Simulation summary

## tetragonal TiW$_2$Mn (P4/nmm), -1.2% (001) biaxial strain
SevenNet-l3i5 (machine-learned potential) results
average volume per atom: 14.8 Å³/atom